Computed values

HSE06 predicts that As2 Be1 in C2/c has a shortest distance from As to its first shell of neighbours of 2.202 Å and a longest distance from As to its first shell of neighbours of 2.430 Å.

HSE06 gives Al3 As6 Ga2 In1 in P3m1 (remark: doubtful: the cell may not be fully relaxed) a shortest distance from As to its first shell of neighbours of 2.446 Å.

r²SCAN predicts that Ga3AlN2As2 in Pm has a shortest distance from As to its first shell of neighbours of 2.366 Å and a longest distance from As to its first shell of neighbours of 2.449 Å.

HSE06 gives As1 Au1 O6 Sr2 in C2/m a shortest distance from As to its first shell of neighbours of 1.770 Å and a longest distance from As to its first shell of neighbours of 1.898 Å.

r2SCAN+D3(BJ) gives AsSb5 in Cm a shortest distance from As to its first shell of neighbours of 2.668 Å and a longest distance from As to its first shell of neighbours of 2.712 Å.

HSE06 gives In2Al6As6BiSb in Cm a shortest distance from As to its first shell of neighbours of 2.451 Å and a longest distance from As to its first shell of neighbours of 2.650 Å.

r2SCAN+D3(BJ) predicts that As7 Bi1 S12 in Pm has a shortest distance from As to its first shell of neighbours of 2.250 Å and a longest distance from As to its first shell of neighbours of 2.675 Å.

r²SCAN predicts that As2 W1 in C2/m has a shortest distance from As to its first shell of neighbours of 2.434 Å and a longest distance from As to its first shell of neighbours of 2.966 Å.

HSE06 gives As2 Na1 O7 Sc1 in C2 a shortest distance from As to its first shell of neighbours of 1.667 Å and a longest distance from As to its first shell of neighbours of 1.756 Å.

r²SCAN predicts that As4 Ga2 Sr3 in C2/m has a shortest distance from As to its first shell of neighbours of 2.405 Å and a longest distance from As to its first shell of neighbours of 2.638 Å.

r2SCAN+D3(BJ) predicts that As1 Se1 in P2_1/c has a shortest distance from As to its first shell of neighbours of 2.381 Å and a longest distance from As to its first shell of neighbours of 2.587 Å.